C1 Si1 in P6₃mc, #186, phosphorus occupying the silicon site at a single Shockley fault with (4,2) stacking on the (0001) plane, 6H stacking, Zhdanov indices ordered towards the Si face, total charge +1 e by r²SCAN (remark: not checked against measurements) => segregation energy (on the site nearest the fault plane, negative if bound, from the side of the polar fault on which the guest's energy is lower) 0.059 eV, segregation energy (on the lowest site near the fault, negative if bound, from the side of the polar fault on which the guest's energy is lower) 0.016 eV
dissociation of adsorbed NH₂ into adsorbed NH and H on Pt(111) by rev-vdW-DF2 (remark: this method missed its lab check) => activation barrier from the adsorbed reactant 1.15 eV
a-SiO₂ with free OH at 1.4 per nm², top Si atom (originally bonded to 4 O) carrying 1 CH3COO (the surface has 1 H on its O atoms), 1.45 nm^2 surface supercell by r²SCAN+rVV10 (remark: one patch of a glass that a learned potential made; the site is in a strained three-membered ring; the surface is metastable, as it has a lower form) => Bader charge of the Si atom 3.34 e, total Bader charge of the ligands -0.83 e, outward displacement of the Si atom -0.25 Å, length of the Si atom's shortest bond to the surface 1.60 Å, number of the Si atom's remaining bonds to the surface 2
CoSi in P213, free-standing 1 nm diameter [110] nanowire, 46 atoms per repeat, as Co23Si23 by RPBE on rescaled r²SCAN geometries (remark: a lower magnetic state may have been missed) => largest atomic magnetic moment 1.30 μB, lowest atomic magnetic moment (negative if opposed to the largest) -0.50 μB, net sum of the atomic magnetic moments (per 46-atom cell) 7.88 μB
second transition state in the aqueous cleavage of the Si-Si bond of Si(OSiH3)(SiH3)2-SiH3 (a cluster model of silicon under its native oxide) by HF, 3 further explicit waters, etchant at 1 mol/L, associative path; at this point: Si-Si breaks and 2 H transfers by ωB97M-V/SMD//B3LYP-D4 => Si-Si Wiberg bond order (bond to the leaving group) 0.09, intrinsic atomic orbital charge on the central Si 1.05 e, intrinsic atomic orbital charge on the leaving Si -0.22 e
unsupported (011) nanosheet comprising 8 cationic layers of orthorhombic Pca21-ZrO₂, [001] polar axis, 1 N per 38 Å² cell replacing O on the positive side, each paired with one H⁺ added to the negative side by r²SCAN on r²SCAN+rVV10 geometries (remark: not checked against measurements; sensitive to the arrangement of H) => vacuum level at the polarization's positive face minus that at its negative face 0.21 eV
unsupported 8-cation-layer HfO₂ (100) slab cleaved from the tetragonal P42/nmc phase, top and bottom surfaces each with 3 HF added per 37 Å², Miller indices of the 3.6 × 3.6 × 5.2 Å cell by LDA on r²SCAN+rVV10 geometries (remark: not checked against measurements; it may have no barrier to the lower form; rough, as the bare film leaves this phase; only metastable) => energy change from the bare film (per HF taken up, negative if favorable) -1.907 eV
Si₃H₈* → SiH₃SiHSiH₃* + H* on Si-terminated tetragonal MoSi₂(112) with 16.9 preadsorbed Si atoms/nm², cell cross-section 1.24 nm^2 by RPBE//rev-vdW-DF2 (remark: the surface itself rearranges; the layer rearranges into a lower form than its reference; the layer has a lower arrangement that the search missed; counts from the reactant's rearranged layer) => reverse activation barrier from the separately adsorbed products 1.81 eV
Ir(111), with a quarter layer of O in fcc hollows (2×2), Cl atom (bonded to Zr; one of 2 alike) of intact adsorbed ZrCl4, coverage 0.98 per nm² by r²SCAN on r²SCAN+rVV10 geometries => Bader charge of Cl (ground state) -0.59 e, Bader charge of Cl (with the core hole, counting its charge) 0.04 e, adsorbate's gain of Bader electrons with the core hole (which overstates the charge transfer) 0.53, range of the initial-state Cl 2p3/2 shifts over the like atoms (highest less lowest) 0.07 eV
an isolated pair of neutral Ca and Kr atoms, lowest electronic state found, relative to the separate atoms by scalar-relativistic ωB97M-V (remark: not checked against measurements) => interaction energy (0.25 Å apart) 7862.5 eV, interaction energy (0.3 Å apart) 5139.3 eV, interaction energy (0.35 Å apart) 3564.9 eV, interaction energy (0.4 Å apart) 2552.7 eV, interaction energy (0.45 Å apart) 1802.8 eV, interaction energy (0.5 Å apart) 1307.0 eV
clean Cu(111), ordered monolayer of the thiol C12H10S (R-SH → RS* + ½ H2, R = biphenyl-4-yl), 3.64 molecules/nm², 1 per cell by r²SCAN+rVV10 on rev-vdW-DF2 geometries (remark: this kind of calculation missed its lab check; without the metal adatoms that real thiolates bind; such changes were mostly too negative) => change in work function on coating -1.10 eV
Cl-covered RuAl(110) (1.0 Cl/nm² on the terrace), etch step *AlCl + *Cl → AlCl2(g) (the Al is an adatom, and takes Cl from the terrace), 1.00 nm^2 surface supercell by r²SCAN+rVV10 (remark: r2SCAN+rVV10's magnetism here may be an artefact; the open-shell product is less sure) => zero-point correction to the reaction energy (to the separated products) -0.04 eV
isolated Ni⁰–Hg⁰ atom pair, lowest electronic state found, relative to the separated-atom limit by scalar-relativistic PBE0 (remark: not checked against measurements) => interaction energy (0.35 Å apart) 7892.3 eV, interaction energy (0.4 Å apart) 5374.5 eV, interaction energy (0.45 Å apart) 3789.9 eV, interaction energy (0.5 Å apart) 2732.1 eV, interaction energy (0.6 Å apart) 1446.8 eV, interaction energy (0.7 Å apart) 796.3 eV
SiO2 on 4H-SiC(11-20), Si atom (bonded to 1 H at 1.48 Å and 3 C at 1.82 to 1.92 Å; 0.8 Å into the 4H-SiC from the interface) in a stack by HSE (remark: one small model of the interface) => intrinsic-atomic-orbital (IAO) charge of Si (ground state) 0.92 e
gaseous TaF3(NCO), name: trifluoro(isocyanato)tantalum by ωB97M-V//ωB97X-D3(BJ) (remark: not checked against measurements) => adiabatic ionization energy 7.19 eV
interstitial Ge in organosilicate glass (SiCOH) with a CH3/Si ratio of 2/3, charge state q = +1, electron chemical potential at midgap, average over the cells' most stable sites by r²SCAN+rVV10 on r²SCAN geometries (remark: not checked against measurements; the glass is a bond-switching model) => solution energy (against bulk Ge) 3.16 eV, solution energy (against a free Ge atom) -0.90 eV